DFT results

Crystal & Symmetry & System & Method & Ionisation energy [eV] & observed \\
\hline
Bi2Sb4Se6Te3 & C2/m & sheet, 1 layer & PBEsol+D3(BJ) & 5.36 & - \\
(11-20)-oriented rhombohedral Sn₂GeSi surface & No. 160 & 6.4 Å slab, dangling bonds saturated with H & HSE06 hybrid DFT & 5.03 & - \\
(110)-oriented tetragonal Pb₂SSe surface & No. 123 & 6.0 Å thick & MS2 & 4.53 & - \\
(11-20)-oriented 2H-SiGe surface & - & 9.9 Å slab, dangling bonds saturated with H & r2SCAN meta-GGA & 4.73 & - \\
orthorhombic TiSiO₄ (titanium orthosilicate) & No. 65 & (100) surface plane, 15.7 Å thick & HSEsol & 8.75 & - \\
rhombohedral CdCl₂ (cadmium chloride) & No. 166 & nanosheet, 2-layer & PBEsol+D3 & 8.08 & - \\
(11-20)-oriented trigonal SnSi₅ surface & No. 156 & 4.0 Å slab, dangling bonds saturated with H & HSE06@PBE & 5.46 & - \\
(11-20)-oriented rhombohedral Al₃Ga₂P₃As₂ surface & No. 160 & 7.9 Å thick & PBE+D3 & 5.53 & - \\
(11-20)-oriented trigonal ZnCdTe₂ surface & No. 156 & 4.5 Å thick & DFT (PBE) & 5.61 & - \\
Ge₂SSe & - & neutral missing sulfur atom in a sheet, 36-atom host supercell & DFT (PBEsol) & 4.43 & - \\
brookite (titanium dioxide) & - & (010) surface plane, 9.2 Å thick & DFT (PBEsol) & 7.92 & TiO2 (anatase, I41/amd): ionisation energy 7.3 eV (valence band maximum relative to vacuum) \\
BN & F-43m & (110) surface, 6.4 Å film & DFT (PBEsol) & 6.57 & - \\